Task: estimate the HSE06+D3(BJ) result for monoclinic As4SeS3Cl4 (Cm, monoclinic) (remark: doubtful: the cell and its end members may not have kept one structure).
Answer: energy of mixing ΔE_mix (reference states: AsSCl and AsSeCl, both in space group P21/m) -12.22 meV per atom

Q: What does vdW-DF3-opt2 give for monoclinic As2SeSCl2 (Pm, monoclinic) (remark: doubtful: the cell and its end members may not have kept one structure)?
A: The energy of mixing ΔE_mix (reference states: AsSCl and AsSeCl, both in space group P21/m) is 1.730 meV per atom.